CaPbMg$_{14}$Te$_{16}$ in Pmm2, point defect H$_\text{i}$ by r2SCAN, against HSE06's band edges -> E$_{f}$(H_i⁺, E$_{F}$ = E$_{VBM}$) 1.31 eV
CsAg5Se3 in P42/mnm, interstitial H by r2SCAN, against HSE06's band edges -> E$_{f}$(H_i⁺, E$_{F}$ = E$_{VBM}$) 0.54 eV
HgCd$_{4}$S$_{5}$ in R3m, point defect H$_\text{i}$ by r2SCAN, against HSE06's band edges -> E$_{f}$(H_i⁺, E$_{F}$ = E$_{VBM}$) -0.05 eV
MgBe$_{31}$C$_{16}$ in I$\bar{4}$3m, point defect H$_\text{i}$ by r2SCAN+rVV10, against HSE06's band edges -> E$_{f}$(H_i⁺, E$_{F}$ = E$_{VBM}$) 1.90 eV
Hg$_{4}$CdS$_{5}$ in P3m1, point defect H$_\text{i}$ by r2SCAN+rVV10, against HSE06's band edges -> E$_{f}$(H_i⁺, E$_{F}$ = E$_{VBM}$) 0.21 eV
tetraindium triselenide in Pnnm, point defect H$_\text{i}$ by r2SCAN+rVV10, against HSE06's band edges -> E$_{f}$(H_i⁺, E$_{F}$ = E$_{VBM}$) 0.75 eV
Al$_{2}$C in P6$_{3}$/mmc, point defect H$_\text{i}$ by r2SCAN, against HSE06's band edges -> E$_{f}$(H_i⁺, E$_{F}$ = E$_{VBM}$) 0.47 eV
Cd$_{3}$Sn$_{2}$TeI$_{4}$Br$_{4}$ in P$\bar{3}$m1, point defect H$_\text{i}$ by r2SCAN+rVV10, against HSE06's band edges -> E$_{f}$(H_i⁺, E$_{F}$ = E$_{VBM}$) 2.11 eV
orthorhombic barium disilicide in Pnma, point defect H$_\text{i}$ by r2SCAN, against HSE06's band edges -> E$_{f}$(H_i⁺, E$_{F}$ = E$_{VBM}$) 0.42 eV
perovskite SrBiO$_{3}$, point defect H$_\text{i}$ by r2SCAN, against HSE06's band edges -> E$_{f}$(H_i⁺, E$_{F}$ = E$_{VBM}$) -0.50 eV
LiMoO$_{2}$ in P$\bar{1}$, point defect H$_\text{i}$ by r2SCAN, against HSE06's band edges -> E$_{f}$(H_i⁺, E$_{F}$ = E$_{VBM}$) 1.65 eV
Cu$_{4}$SnS$_{4}$ in Pnma, point defect H$_\text{i}$ by r2SCAN, against HSE06's band edges -> E$_{f}$(H_i⁺, E$_{F}$ = E$_{VBM}$) 0.88 eV
Mg$_{12}$TeS$_{11}$ in P2$_{1}$/m, point defect H$_\text{i}$ by r2SCAN, against HSE06's band edges -> E$_{f}$(H_i⁺, E$_{F}$ = E$_{VBM}$) 1.57 eV
SbTe$_{2}$F$_{6}$ in P$\bar{1}$, point defect H$_\text{i}$ by r2SCAN+rVV10, against HSE06's band edges -> E$_{f}$(H_i⁺, E$_{F}$ = E$_{VBM}$) 0.20 eV
LaBiOSe$_{2}$ in P4/nmm, point defect H$_\text{i}$ by r2SCAN+rVV10, against HSE06's band edges -> E$_{f}$(H_i⁺, E$_{F}$ = E$_{VBM}$) -0.05 eV
Cu$_{2}$BeGeSe$_{4}$ in I$\bar{4}$, point defect H$_\text{i}$ by r2SCAN+rVV10, against HSE06's band edges -> E$_{f}$(H_i⁺, E$_{F}$ = E$_{VBM}$) 1.25 eV
BaAg$_{2}$SiSe$_{4}$ in P3$_{1}$21, point defect H$_\text{i}$ by r2SCAN+rVV10, against HSE06's band edges -> E$_{f}$(H_i⁺, E$_{F}$ = E$_{VBM}$) 0.85 eV
Mg$_{13}$TeS$_{12}$ in C2/m, point defect H$_\text{i}$ by r2SCAN, against HSE06's band edges -> E$_{f}$(H_i⁺, E$_{F}$ = E$_{VBM}$) 1.42 eV
Hg$_{2}$SnSiP$_{4}$ in I$\bar{4}$, point defect H$_\text{i}$ by r2SCAN, against HSE06's band edges -> E$_{f}$(H_i⁺, E$_{F}$ = E$_{VBM}$) 0.45 eV
TlYTeSe in R$\bar{3}$m, point defect H$_\text{i}$ by r2SCAN+rVV10, against HSE06's band edges -> E$_{f}$(H_i⁺, E$_{F}$ = E$_{VBM}$) 1.78 eV
NiPd$_{3}$S$_{4}$ in P4$_{2}$/m, point defect H$_\text{i}$ by r2SCAN, against HSE06's band edges -> E$_{f}$(H_i⁺, E$_{F}$ = E$_{VBM}$) 0.04 eV
CuTaS$_{3}$ in P$\bar{1}$, point defect H$_\text{i}$ by r2SCAN, against HSE06's band edges -> E$_{f}$(H_i⁺, E$_{F}$ = E$_{VBM}$) 0.23 eV
TlDy$_{4}$In$_{3}$Se$_{8}$ in R$\bar{3}$m, point defect H$_\text{i}$ by the study of a defect (r2SCAN+rVV10, against HSE06's band edges) -> E$_{f}$(H_i⁺, E$_{F}$ = E$_{VBM}$) 2.19 eV
Cu$_{2}$SiTe$_{3}$ in Cc, point defect H$_\text{i}$ by r2SCAN, against HSE06's band edges -> E$_{f}$(H_i⁺, E$_{F}$ = E$_{VBM}$) 1.55 eV
RbK2BiSe3 in P213, interstitial hydrogen atom by the study of a defect (r2SCAN+rVV10, against HSE06's band edges) -> E$_{f}$(H_i⁺, E$_{F}$ = E$_{VBM}$) 0.09 eV, defect formation energy at mid-gap under the most favorable growth conditions 1.58 eV
LuZnAsO in R$\bar{3}$m, point defect H$_\text{i}$ by r2SCAN, against HSE06's band edges -> E$_{f}$(H_i⁺, E$_{F}$ = E$_{VBM}$) 1.91 eV
tin arsenide in C2/m, point defect H$_\text{i}$ by r2SCAN+rVV10, against HSE06's band edges -> E$_{f}$(H_i⁺, E$_{F}$ = E$_{VBM}$) 1.07 eV
IrSbTe in P2$_{1}$3, point defect H$_\text{i}$ by r2SCAN+rVV10, against HSE06's band edges -> E$_{f}$(H_i⁺, E$_{F}$ = E$_{VBM}$) 0.52 eV
Hg$_{2}$CdSe$_{3}$ in Cc, point defect H$_\text{i}$ by r2SCAN+rVV10, against HSE06's band edges -> E$_{f}$(H_i⁺, E$_{F}$ = E$_{VBM}$) 0.64 eV